First-principles data

Task: estimate the r²SCAN on HSE06 geometries result for Ge on Al's site next to La on Al's site in α-Al2O3 in R-3c (charge 0, spin 1/2, about C1 symmetry, nucleus: Ge with 6 O at 1.94 to 2.15 Å, part of the defect and with the most spin) (remark: this charge is never the stable one; the isotropic part lacks core polarization).
Answer: isotropic hyperfine coupling A_iso of the ⁷³Ge nucleus -1457 MHz and ⁷³Ge anisotropic hf coupling A_aniso (A∥ = A_iso + 2A_aniso) -3.47 MHz

Q: What does r²SCAN+rVV10 give for the band of the antisymmetric Si-C stretch of CH3 bonded to Si (mixed with the rock of CH3 bonded to Si; the higher in wavenumber of 2 such; 2 modes per cell) at the reacting site after the step SiMe3(NMe2) → SiMe3* + NMe2* on bare GaN(10-10) (1.0 nm² cell) (remark: the product may have lower forms)?
A: The mean internuclear distance r of the bonds taking part in the stretch is 1.867 Å, the longitudinal interatomic force constant (Cartesian IFC) of the bond is 14.5 eV/Å² and the relative contribution of the named vibration to the band is 43 %.